Computed values

[GGA-PBEsol] diffusion of Re along the Σ3 (112) symmetric tilt grain boundary with a [1-10] tilt axis in bcc W (remark: the same calculation in r2SCAN missed its lab check): migration barrier of the pair of substitutional Re and a vacancy on W sites (along [1-10]) = 1.73 eV, migration barrier of the pair of substitutional Re and a vacancy on W sites (along [11-1]) = 1.57 eV